Simulation summary

Task: estimate the r2SCAN+rVV10 result for pyridine on clean Al(111) (adsorbed without dissociation, 0.91/nm²).
Answer: surface distortion energy 0.16 eV, adsorbate deformation energy 0.02 eV, interaction energy between the distorted adsorbate and distorted surface -1.09 eV and non-local dispersion part of the adsorption energy -0.25 eV

Q: What does LAK on r2SCAN geometries give for an O atom (bonded to 1 In, 2 Ga and 1 Zn; 2.83 Å from the defect) at an O vacancy holding one H (charge -1; as H on metal; the missing O was bonded to 3 Ga and 1 Zn; nearest metals Ga at 2.0 Å, Ga at 2.2 Å, Ga at 2.4 Å, Zn at 2.4 Å and Ga at 3.0 Å) in In-Ga-Zn oxide (amorphous, 1:3:2 metal atomic ratio) (remark: such values missed their lab check; a learned potential made the glass; it may ionize in a larger cell; metals trap two of the electrons, and in HSE06 such forms are almost never as stable as charge +1; includes a lasting rearrangement of the glass)?
A: The nuclear quadrupole coupling constant C_Q of ¹⁷O is 1.43 MHz.

Task: estimate the HSE06-D3(BJ)//r2SCAN+rVV10 result for the etch step (*O)Si(OH)3 + H2O(g) → *OH + Si(OH)4(g) (H2O breaking the last Si-O back bond, with a neighbouring group of the surface as the proton's relay; once the site has reacted with 2 H2O) on OH-terminated amorphous SiO2 (4.1 OH nm⁻²) (reacting Si initially has O nearest neighbors at 1.62, 1.63, 1.63 and 1.63 Å and loses its bond to the one at 1.63 Å, 1.45 nm² cell) (remark: one patch of a glass that a learned potential made; one site of one small amorphous model; the surface is metastable, as it has a lower form).
Answer: calculated pre-reaction bandgap of the thin slab with surface states 7.37 eV, E_HOMO − E_vac of the slab before reaction -8.79 eV, pre-reaction lowest unoccupied energy level of the slab with respect to vacuum -1.41 eV, calculated band gap Eg of the thin slab after reaction (surface states included, any gas-phase product removed) 7.35 eV, highest occupied energy level of the slab relative to vacuum after the reaction step and removal of any gaseous product -8.91 eV and lowest unoccupied energy level of the slab relative to vacuum after the reaction step and removal of any gaseous product -1.56 eV

Q: What does r²SCAN give for Ge substituting for Al at the unstable stacking fault for [001] slip on the (110) plane of cubic ruthenium aluminide [Pm-3m] (remark: not checked against measurements; this method probably overstates the magnetism; the straight path's top, though a path that relaxes sideways is lower)?
A: The segregation energy at the site closest to the fault plane (negative = bound) is -0.200 eV.

Task: estimate the transition-state theory on rev-vdW-DF2//r2SCAN+rVV10 result for the reaction Ru(chd)(CO)3 → Ru(chd)(CO)2* + CO* (Ru(chd)(CO)3 = tricarbonyl(1,3-cyclohexadiene)ruthenium) at a full inhibitor layer of ethanol (bound by EtOH → C2H5O* + ½ H2; 5.7 per nm²), less one molecule per cell, on bare Ru(0001) (1.57 nm² cell, gas at 10 Pa) (remark: not checked against measurements; from a constrained structure, not a true saddle; the inhibitors move aside, over an unknown barrier; the rate leaves out the wait in a deeper state, so may be far too fast; the top may be a constrained point on the way into the layer; with estimated vibrations).
Answer: base-10 logarithm of the unimolecular rate constant from the adsorbed state in s⁻¹ at 250 °C -0.6

Q: What does r2SCAN+rVV10 give for a surface Ni atom (bonded to 4 Si, and to C of the adsorbate; 0.3 Å above the adsorbate-free surface's top heavy atom) beside reacted Ni(CO)4 (split into C3NiO3 (on Ni and Si) and CO (on Ni)) on bare NiSi(010), in the setting Pnma, whose b is the shortest axis (coverage 0.89 per nm²) (remark: the thin slab distorts; the surface is metastable, as it has a lower form; other products may be lower)?
A: The length of the shortest nickel–silicon bond is 2.26 Å, the longest Ni–Si bond length is 2.39 Å and the interatomic distance of the Ni-C bond (substrate to adsorbate) is 1.79 Å.

Q: What does r²SCAN give for C49 zirconium disilicide (remark: not checked against measurements)?
A: The aa component of the squared intraband plasma frequency, (ħω_p,aa)² is 16.0 eV², the b-axis Drude plasma energy squared is 7.01 eV² and the square of the intraband plasma energy along the c axis is 18.8 eV².

Q: What does a collision-limit estimate on ωB97M-V//PBE0-D3(BJ) give for the gas-phase reaction GeMe2Cl2 → GeMeCl2 + Me (remark: not checked against measurements)?
A: The log₁₀ of the upper-bound high-pressure-limit rate coefficient in s⁻¹ at 200 °C is -17.6, the log₁₀ of the upper-bound high-pressure-limit rate coefficient in s⁻¹ at 300 °C is -11.3 and the log₁₀ of the upper-bound high-pressure-limit rate coefficient in s⁻¹ at 400 °C is -6.9.

Q: What does ωB97M(2)//PBE0-D3(BJ) give for the gas-phase reaction Ti(NEt2)4 + NH3 → Ti(NH2)(NEt2)3 + HNEt2 (remark: not checked against measurements)?
A: The enthalpy of reaction at 298 K is 1.2 kJ/mol.

Task: estimate the r2SCAN+rVV10 result for a 3-atom Ir cluster on Si(111), with one CH3 on each top Si atom (lowest form found, unreacted with the surface) (remark: this method missed its lab check; rests on an intact structure that is metastable against reacting with the surface).
Answer: formation energy per metal atom (reference: bulk metal) 4.37 eV and per-atom atomisation energy of the adsorbed cluster into gas-phase atoms, leaving the clean slab 3.21 eV

Q: What does optB88-vdW//rev-vdW-DF2 give for HCN adsorbed on Al/Ni-terminated NiAl(110) precovered with 7.5 Al(CH3) per nm² (0.94 nm² cell) (remark: the same calculation in rev-vdW-DF2 missed its lab check on clean surfaces; an adsorbed state may be short-lived)?
A: The binding energy to the surface (negative if bound) is -0.42 eV and the E_ads − E_ads(clean surface), positive if weaker is 0.74 eV.

Task: estimate the transition-state theory on HSE06-D3(BJ)//r2SCAN+rVV10 result for (1-ethyl-1,4-cyclohexadiene)(ethylbenzene)ruthenium adsorbed on a full inhibitor layer of acetylacetone (enol) (bound by Hacac + NH2* → C5H7O2* + NH3; 3.4 per nm²), less one molecule per cell, on amorphous Si3N4 film surface with NH2 and NH site densities of 4.3 and 4.3 nm⁻², respectively (supercell area 1.16 nm², p_gas = 10 Pa) (remark: not checked against measurements; one patch of a glass that a learned potential made; the slab has a lower form; with estimated vibrations).
Answer: log10(θ) at adsorption-desorption equilibrium for the intact molecule, 250 °C, reactions ignored -8.0

Q: What does HSE give for monoclinic Hf0.25Zr0.75O2, space group P21/c, doped with calcium (3.12% of cation sites) and containing 1.56% compensating oxygen vacancies (relaxed lattice parameters and positions (zero stress), one Zr24Hf7CaO63 SQS, no configurational averaging) (remark: not checked against measurements)?
A: The shortest lattice parameter of the pseudocubic cell is 5.154 Å, the intermediate axis length of the pseudocubic unit cell is 5.198 Å and the max(apc, bpc, cpc) is 5.325 Å.

Task: estimate the transition-state theory on optB88-vdW//r2SCAN+rVV10 result for Mo(CO)6 adsorbed on a full inhibitor layer of benzotriazole (bound by benzotriazole → C6H5N3*; 2.0 per nm²) on bare Mo(110) surface (A = 1.54 nm² per cell) (remark: not checked against measurements; with estimated vibrations).
Answer: Arrhenius activation energy Ea,des for desorption of the intact molecule, T = 250 °C 0.58 eV, lg(k_des/s⁻¹), molecular desorption, T = 150 °C 9.4, lg(k_des/s⁻¹), molecular desorption, T = 250 °C 10.8 and lg(k_des/s⁻¹), molecular desorption, T = 350 °C 11.7

Q: What does ωB97M-V/SMD//B3LYP-D4 with no outer waters give for [Zr(CH4N2O)(OH)4(H2O)] in aqueous solution (distorted octahedral, singlet, ligand bound by 1 carbonyl O; ligand, in any protonation state: urea)?
A: The Wiberg bond order from Zr to the ligand's carbonyl O is 0.33, the WBI_min(Zr–OH) is 0.74, the largest Zr–O(hydroxo) Wiberg bond index is 0.79 and the Zr–O(water) Wiberg bond order is 0.26.

Q: What does rev-vdW-DF2//r2SCAN+rVV10 give for the reaction [C4H9S]* + HfCp(NMe2)3 → NMe2* + [C4H9S]Hf(C5H5)(NMe2)2 (HfCp(NMe2)3 = (cyclopentadienyl)tris(dimethylamido)hafnium) at a full inhibitor layer of butanethiol (bound by BuSH → C4H9S* + ½ H2; 6.1 per nm²) on bare Cu(111) surface (A = 1.48 nm² per cell) (remark: not checked against measurements; a structure isn't fully relaxed; a surface atom is drawn up, over an unknown barrier; an inhibitor lifts off the surface, over an unknown barrier; from a constrained structure, not a true saddle)?
A: The transition-state level, with the zero of energy at the separated reactants is 2.76 eV and the activation barrier from the adsorbed state is 3.22 eV.